DFT results

MoSiC$_2$ [R3m, rhombohedral], neutral C$_{\mathrm{Mo}}$ center, 28-atom cell | DFT-PBEsol | electronic DOS in a window of about ±0.4 eV centered on the Fermi energy: 0.420 states/eV per atom
Cd$_3$S$_2$Se [P$\bar{3}$m1, trigonal] | rev-vdW-DF2 | electronic DOS in a window of about ±0.4 eV centered on the Fermi energy: 0.243 states/eV per atom
WGeSi [Cmcm, orthorhombic], neutral Ge$_{\mathrm{Si}}$ center, 36-atom cell | DFT-PBE | electronic DOS in a window of about ±0.4 eV centered on the Fermi energy: 0.203 states/eV per atom
Al$_3$Ag [C2/m, monoclinic], neutral Vac$_{\mathrm{Al}}$ center (next to 3 Ag and 9 Al), 36-atom cell | PBE+D3(BJ) | electronic DOS in a window of about ±0.4 eV centered on the Fermi energy: 0.378 states/eV per atom